DFT results

compound & symmetry & method & E_form [eV per atom] & expt. \\
\hline
hexagonal MgMoN2 & P6_3/mmc, #194 & DFT-r2SCAN & -1.0 & - \\
Cu2ZrSe2S & C2/m & DFT-r2SCAN & -0.9 & - \\
tetragonal Fe2CoAl & P4/nmm, #129 & DFT-r2SCAN & -0.3 & - \\
monoclinic SmMoO4Cl & C2/m, #12 & DFT-HSE06 & -2.6 & - \\
zinc-blende CdSe & F-43m & r2SCAN+rVV10 & -0.7 & CdSe (α, P63mc): formation enthalpy = -0.7068 eV/atom (298.15 K, emf) \\
cubic LiMg3Pb2 & Pn-3m, #224 & DFT-r2SCAN & -0.2 & - \\
monoclinic Ti4V3 & P2_1/m, #11 & DFT-r2SCAN & 0.0 & - \\
tetragonal La3HfPd12 & P4/mmm, #123 & DFT-r2SCAN & -0.8 & - \\
rhombohedral Y4P3 & R-3m, #166 & rev-vdW-DF2 & -1.5 & - \\
MnP-type PdSn & - & DFT-r2SCAN & -0.5 & - \\
CaTe3O8 & C2/c & DFT-HSE06 & -1.4 & - \\
tetragonal Ti8N5 & P-4m2, #115 & DFT-r2SCAN & -1.6 & - \\
cubic ordered Hf0.5Zr0.5Mo & Fm-3m, #225 & DFT-r2SCAN & 0.1 & - \\
rhombohedral Pt2Te3 & R-3m, #166 & optB86b-vdW & -0.4 & - \\
Sc3Ni2 & R-3 & DFT-r2SCAN & -0.4 & - \\
tetradymite-type Bi2Te2Se & R-3m & r2SCAN+rVV10 & -0.3 & formation enthalpy = -112 kJ/mol \\